Formula, Symmetry, Case, Method, Remark, Result
MoZrN2, #164, -, PBEsol, -, K0 304 GPa
AlInSc2N4, #166, -, PBE, -, effective mass of electrons 0.53 mₑ
Ge3S2Te, #164, -, PBE, -, calculated smallest direct gap 0.186 eV
CuLi2, #160, -, PBE, doubtful, electronic density of states near the Fermi level (within about 0.2 eV) 0.362 states/eV per atom
NbVO4, #65, +1% biaxial strain in the (001) plane, PBEsol, -, maximum first-shell bond length around niobium 2.003 Å; strain perpendicular to the (001) plane -0.839 %
Sr2WTeO8, I-4, -, SevenNet-0 (machine-learned potential), -, K0 62 GPa
ordered Al0.75In0.25N, #8, -0.75% uniaxial strain along [010], HSE06@PBE, -, calculated smallest direct gap 3.465 eV
Al3B3N5P, #156, -, PBE, -, effective mass of electrons 0.51 mₑ
GaCsOSe, #25, -, SCAN, -, V/N 25.4 Å^3/atom
tetragonal BaTiO3, P4mm, -, PBE, doubtful, directionally averaged hole effective mass (harmonic mean) 1.277 mₑ
tungsten phosphide, #187, -, MACE-MPA-0 (machine-learned potential), -, shear modulus (VRH average) 131.6 GPa; Hill-averaged Young's modulus 346.2 GPa; elastic stiffness c11 422.6 GPa; elastic stiffness c12 217.0 GPa; elastic stiffness c13 243.0 GPa; elastic stiffness c33 611.4 GPa
Al2NP, R3m, -, LDA, -, lowest optical phonon frequency at Γ (imaginary shown as negative) 149.3 1/cm